DFT results

We ran transition-state theory on r²SCAN+rVV10 (no better than guessing on published processes) on the initial uptake of HfCl4 after the inhibitor methanethiol (100 Pa; a layer with a one-molecule gap in each cell wherever it stays) on Cu(111) (clean) vs. a-SiO₂ (4.1 OH nm⁻²) (precursor partial pressure 10 Pa) (remark: this method missed its lab check on sticking probabilities; first steps on ideal surfaces, not a film's selectivity; one patch of a glass that a learned potential made; the slab has a lower form; this approach missed its lab check on selectivity) and found that its log10 of the ratio of the uptake rate on Cu(111) to that on SiO₂ at 150 °C is 0.0.